Calculated properties

At the LAK on r2SCAN geometries level, an O atom (neighbours Ga at 1.85 Å (which has 5 O), Zn at 1.99 Å (3 O), In at 2.10 Å (6 O); 2.76 Å from the defect) at an O vacancy holding one H (charge +1; as H on metal; the missing O was bonded to 2 In and 2 Zn; nearest metals Zn at 1.8 Å, Zn at 1.8 Å, In at 2.6 Å, In at 2.7 Å and Ga at 2.8 Å) in amorphous InGaZnO4 (cooled at 270 K/ps) (remark: such values missed their lab check; a learned potential made the glass) shows a quadrupole coupling C_Q of ¹⁷O of 2.50 MHz and a field-gradient asymmetry η of 0.85.